At the optB88-vdW//rev-vdW-DF2 level, the reaction CH2CHCH* + O* → CH2CHC* + OH* on Ir(211) (remark: the same calculation in rev-vdW-DF2 missed its lab check; a much lower path may exist) shows an activation barrier with respect to the separately adsorbed reactants of 2.01 eV. According to r²SCAN+rVV10//rev-vdW-DF2, the conversion of adsorbed CH₂C(C)C(C)CHO and adsorbed oxygen into adsorbed CH₂C(C)C(C)CO and adsorbed OH on Ru(0001) (remark: the same calculation in rev-vdW-DF2 missed its lab check) has an activation barrier with respect to the separately adsorbed reactants of 1.94 eV. At the r²SCAN+rVV10//rev-vdW-DF2 level, the conversion of adsorbed MoHO₂F and adsorbed hydrogen into adsorbed MoO₂F and adsorbed H₂ on Mo(110) (remark: the same calculation in rev-vdW-DF2 missed its lab check; only an estimate, as no saddle converged) shows an activation barrier with respect to the separately adsorbed reactants of 1.70 eV. At the optB88-vdW//rev-vdW-DF2 level, the reaction step from RhCl(PF₃)₂* and BH₂* to Rh(PF₃)₂* and BH₂Cl* on the Rh(111) facet (remark: the same calculation in rev-vdW-DF2 missed its lab check; further bonds break past the saddle) shows an activation barrier with respect to the separately adsorbed reactants of 0.47 eV. At the rev-vdW-DF2 level, the reaction Al(CH3)2* + CuCl* → Al(CH3)2Cl* + Cu* on Cu(111) (remark: this method missed its lab check; the path may rise further; a lower minimum lies just before the saddle; only an estimate, as no saddle converged; the top lies below the separated reactants or products) shows an activation barrier with respect to the separately adsorbed reactants of -0.05 eV.